Calculated properties

Formula; Space group; Case; Theory; Specific surface energy [J/m^2]
rutile VO2; P42/mnm; (001) surface, 4.3 Å film; PBE; 1.42